compound  space group  system  theory  remark  result
Sc4PdCu2Ga  R-3m, #166  (10-10) face, t_film = 6.6 Å  DFT-HSE06  -  WF 3.34 eV
In2MnZr2Se6  C2/m, #12  (110) face, t_film = 10.9 Å  DFT-r2SCAN  -  electron affinity (EA) 4.33 eV
BaGaTaO5  C2/c  (110) surface, 10.7 Å film  DFT-HSE06  -  theoretical direct gap Eg,dir 5.307 eV
CsBiSTe  R3m, #160  (11-20) face, t_film = 10.9 Å  DFT (LDA)  -  IP 3.99 eV
Y2GaSi2  P4/mbm, #127  neutral antisite Si on the Ga sublattice (Si_Ga), 30 atoms per supercell, pure elements as reference  SevenNet-l3i5 (machine-learned potential)  -  defect formation enthalpy ΔHf 0.48 eV
Co3Ag3Cu  R3m, #160  (11-20) face, t_film = 4.0 Å  DFT-r2SCAN  -  γ_surf 1.41 J/m2
Gd2SCl4  C2/c, #15  -  DFT-r2SCAN  -  mean atomic volume 23.9 Å^3/atom
body-centered cubic Au  -  substitutional Cr dopant (Cr_Au), 6.25% Cr doping  DFT-r2SCAN  -  average DOS within approximately ±0.4 eV of the Fermi level 0.313 states/eV per atom; spin polarization P close to the Fermi level 20.04 %; net magnetic moment of the simulation cell (spin only) 4.27 Bohr magnetons; largest on-site spin moment 3.934 Bohr magnetons
CdSn2S3  Imm2, #44  free-standing 2D crystal, 2 monolayers  N12-SX  doubtful: this k-mesh is coarse for a metal  electron affinity (EA) 3.33 eV
Fe11BrO16  Pmm2, #25  -  r²SCAN+rVV10  -  average DOS within approximately ±0.4 eV of the Fermi level 0.397 states/eV per atom; spin polarization P close to the Fermi level -87.45 %; largest on-site spin moment 4.007 Bohr magnetons
Ga5N2As2Sb  Cm, #8  -  DFT-PBEsol  -  theoretical electronic band gap 0.00 eV
KNa2Au3As2  R-3m, #166  Pb on the Na site (Pb_Na), sublattice concentration 1/8  PET-OMat-S (machine-learned potential)  -  substitution energy 1.33 eV
X1-Lu2SiO5  -  Na on the Lu site (Na_Lu) (site 2 of 2), sublattice concentration 1/8  DFT-HSE06  -  substitution energy 9.81 eV
La3CoAl3Si2  -  (10-10) slab, ~12 Å thick, indexed on the ordered crystal's axes, outermost La replaced by Lu  rMS-RPBEl  -  WF 3.36 eV
BaCuSn  P4/nmm, #129  (100) face, t_film = 4.7 Å  DFT-r2SCAN  doubtful  average DOS within approximately ±0.2 eV of the Fermi level 0.468 states/eV per atom
Rb6TeSF2  Fm-3m, #225  -  DFT-HSE06  -  theoretical electronic band gap 2.91 eV
Zn2GeTe4  I-42m, #121  (101) face, t_film = 21.3 Å  DFT-PBEsol  -  theoretical electronic band gap 0.59 eV
CaAu4Ag2  I4/mmm, #139  neutral Ag self-interstitial (Ag_i), 28 atoms per supercell, pure elements as reference  DFT-PBEsol  -  defect formation enthalpy ΔHf 2.41 eV
Cs2In2As2S  -  (110) slab, ~12 Å thick, indexed on the ordered crystal's axes, outermost Cs replaced by Rb  SCAN+rVV10  -  IP 3.72 eV
AgCuSnTe3  P21/m  -  DFT-HSE06  -  average DOS within approximately ±0.4 eV of the Fermi level 0.411 states/eV per atom
Ti4CrN4  I4/m, #87  -  DFT-HSE06  -  magnetization M 0.14 μB/atom
Ti2VMo5N4  Pmm2  neutral Ti vacancy (site 2 of 2), 24-atom cell  DFT-r2SCAN  -  average DOS within approximately ±0.4 eV of the Fermi level 0.573 states/eV per atom
Ca2Mg2CuP3  P63/mmc, #194  neutral antisite Ca on the Mg sublattice (Ca_Mg), 48 atoms per supercell, pure elements as reference  DFT-r2SCAN  -  defect formation enthalpy ΔHf 0.25 eV
Sn8Si7C  P1, #1  Co on the Si site (Co_Si) (site 7 of 7), sublattice concentration 1/14  DFT-r2SCAN  -  lattice constant a 4.025 Å; unit-cell parameter b 9.266 Å; length of lattice vector c 10.93 Å; doped-site bond distance d_avg, averaged over the 4 nearest neighbours 2.464 Å; change in average atomic volume -4.046 %
Ca2HgI4  R-3m, #166  neutral Ca-site vacancy (V_Ca), 28-atom host supercell  r²SCAN+rVV10  -  mean outward displacement of first-shell atoms from the defect site -0.080 Å; displacement d_max of the most displaced host atom 2.229 Å
HfSSe  -  neutral Hf-site vacancy (V_Hf) (next to 2 S and 4 Se) in a sheet, 36-atom host supercell  HISS+SOC  -  theoretical widest band gap in the vicinity of the Fermi level 2.045 eV; theoretical ε(lowest unoccupied) − ε(highest occupied) 2.045 eV
Na4Zn2TiSnS2Se6  Cm, #8  -  DFT-PBEsol  -  formation energy referenced to the Cm phases of Na2ZnSnSSe3 and Na2ZnTiSSe3 0.256 meV per atom
Ca4Mg3  R-3, #148  -  DFT-PBEsol  -  average DOS within approximately ±0.4 eV of the Fermi level 0.902 states/eV per atom
AgIn  P6/mmm, #191  (10-10) face, t_film = 18.1 Å  DFT-PBEsol  -  theoretical electronic band gap 0.00 eV
Sc4GaAlN2  P-6m2, #187  -  PET-OMAD-S (machine-learned potential)  -  formation energy from the elements -1.29 eV/atom
BaPd5  P6/mmm, #191  -  r²SCAN+SOC  -  average DOS within approximately ±0.4 eV of the Fermi level 0.835 states/eV per atom
IrCo9  P-6m2, #187  Pd on the Co site (Pd_Co) (site 1 of 5), 11.1% Pd doping  DFT (LDA)  -  average DOS within approximately ±0.4 eV of the Fermi level 1.144 states/eV per atom; spin polarization P close to the Fermi level -25.66 %; net magnetic moment of the simulation cell (spin only) 12.76 Bohr magnetons; largest on-site spin moment 1.714 Bohr magnetons